Simulation summary

Calculations on In3Ga2As2PSb2 (C2) with GAM yield an energy of mixing from In3Ga2As3Sb2 and In3Ga2P3Sb2 in the I-4m2 structure of 3.340 meV/atom.